Calculated properties

Within DFT-HSE06, a vacancy on Sn's site in cassiterite (SnO2) (charge -4) (remark: a lower structure may have been missed; this charge state may not be the stable one) is found to have an oxygen–vacancy separation for the 2 closest oxygen atoms of 2.13 angstrom and a distance from the vacancy site to the 3rd–6th closest O atoms of 2.26 angstrom.

A vacancy on In's site in bixbyite In2O3 (Ia-3) (C2-symmetric In site, charge -3) was studied in DFT-PBEsol (remark: a lower structure may have been missed; this charge state may not be the stable one), where its oxygen–vacancy separation for the 2 closest oxygen atoms equals 2.24 angstrom, its distance from the vacancy site to the 3rd–4th closest O atoms equals 2.45 angstrom and its distance from the vacancy to the 5th to 6th nearest O atoms equals 2.55 angstrom.